At the GGA-PBEsol level, ZnSbP [R3m] shows an E_f of 0.14 eV/atom.

At the MS2 level, HfTiGe₄ [Amm2, orthorhombic] shows a density of electronic states g(E) within roughly 0.4 eV on either side of the Fermi level of 0.346 states/eV per atom.